First-principles data

At the r²SCAN level, the (211) surface of ThMnAl (Imma) shows a surface energy of 1.39 J/m².
According to r2SCAN+rVV10, ScAl₄Bi₄ (P2/m) has a density of 7.12 g/cm³, an energy above competing phases of 81 meV/atom, a cohesive energy of 3.40 eV/atom and a states at Fermi level of 0.31 per eV per atom.
At the r²SCAN level, Cr₃SiTe₃ (Cm) shows a largest atomic moment of 3.66 μB, a magnetisation of 0.24 T, a size of the spin polarisation at Fermi level of 6 % and a lead of parallel spins over the best other order of -120 meV per magnetic atom.
At the r2SCAN+U level, Li8Mn3Sn4O15 (C2/m) shows a density of 5.06 g/cm³ and an energy above competing phases of 14 meV/atom.